Calculated properties

Q: What does HSE06 give for a P atom occupying an O lattice site (PO) in fluorite plutonium dioxide (3.12% P doping)?
A: The net spin moment of the cell is 63 μB and the largest spin moment on one atom is 3.623 μB.

Task: estimate the TM result for a Mo atom occupying an Al lattice site (MoAl) in Rh2O3(II)-type alumina (6.25% Mo doping).
Answer: net spin moment of the cell 1 μB

Q: What does r2SCAN give for neutral antisite Li on the Te sublattice (LiTe) (next to 2 Bi, 3 Li and 1 Y) in Li₂YBiTe₄ (space group P2/m) (calculated in a cell of 32 atoms)?
A: The net spin moment of the cell is 1 μB and the largest spin moment on one atom is 0.217 μB.

Q: What does r2SCAN give for a Ge atom occupying an Al lattice site (GeAl) (site 3 of 4) in CdAl₄As₄S (space group R3m) (1-in-16 replacement) (remark: doubtful: the moment doesn't fit the electron count, so bands are partly filled on this k-mesh)?
A: The net spin moment of the cell is 0.625 μB and the largest spin moment on one atom is 0.107 μB.

Task: estimate the PBEsol result for a neutral vacant P site (Va_P) in MnVP₂O₈F₂ (space group P1̄) (calculated in a cell of 28 atoms).
Answer: net spin moment of the cell 3 μB and largest spin moment on one atom 1.341 μB

Task: estimate the HLE16 result for a Pt atom occupying a Bi lattice site (PtBi) in Ba₂BiTaO₆ (space group R3̄) (1-in-4 replacement).
Answer: net spin moment of the cell 0.930 μB and largest spin moment on one atom 0.633 μB

Q: What does r2SCAN+rVV10 give for a Ru atom occupying a Ge lattice site (RuGe) in tetragonal copper cadmium germanium selenide (1-in-4 replacement)?
A: The net spin moment of the cell is 0.000 μB and the largest spin moment on one atom is 0.000 μB.

Task: estimate the BEEF-vdW result for Si substituting for Cr in rock-salt CrN (space group Fm-3m) (1 in 16) (remark: not the ground state; doubtful).
Answer: net spin moment of the cell 32.57 μB